Simulation summary

hexagonal BaTaS3 (P6_3/mmc), neutral point defect v_Ta, 30-atom cell, chemical potentials of the pure elements; PBE; E_form: 1.87 eV
monoclinic InGa2Al2N5 (Cm), neutral point defect v_N (next to 3 Ga and 1 In), 30-atom cell, chemical potentials of the pure elements; PET-OMat-S (machine-learned potential); E_form: 2.36 eV
rhombohedral NaLiTa2O6 (R3), neutral point defect v_Li, 40-atom cell, chemical potentials of the pure elements; MACE-MPA-0 (machine-learned potential); E_form: 3.42 eV
monoclinic ordered Ge0.25Si0.75O2 (C2), neutral point defect Li_i, 24-atom cell, chemical potentials of the pure elements; LAK (remark: doubtful: it includes the strain energy of another functional's geometry); E_form: 0.11 eV
2H delafossite copper gallium oxide, neutral point defect v_Ga, 32-atom cell, chemical potentials of the pure elements; PET-MAD-S 1.6 (machine-learned potential); E_form: 7.63 eV
orthorhombic In2AlP2As (Imm2), neutral point defect v_Al, 30-atom cell, chemical potentials of the pure elements; vdW-DF-cx (remark: doubtful: it includes the strain energy of another functional's geometry); E_form: 4.23 eV
4H-SiC (P63mc), neutral C-on-Si antisite (site 2 of 2), 32-atom cell, C-rich; PBE; E_form: 3.28 eV
luzonite AlGa3As4 (P-43m), neutral Al vacancy, 64-atom cell, from the pure elements; PET-OMat-S (machine-learned potential); E_form: 3.09 eV
calcite calcium carbonate, neutral point defect v_C, 40-atom cell, chemical potentials of the pure elements; r²SCAN; E_form: 10.18 eV
hexagonal WMo3S6Se2 (P-6m2), neutral point defect v_S (site 2 of 3), 36-atom cell, chemical potentials of the pure elements; MACE-MPA-0+D3(BJ) (machine-learned potential); E_form: 3.01 eV
trigonal HfTa2C3 (P-3m1), neutral point defect Ta_Hf, 24-atom cell, chemical potentials of the pure elements; PBE; E_form: 0.94 eV
Mg2AlN2I (I-4m2), neutral I vacancy, 30-atom cell, from the pure elements; PET-OMat-S (machine-learned potential); E_form: 1.47 eV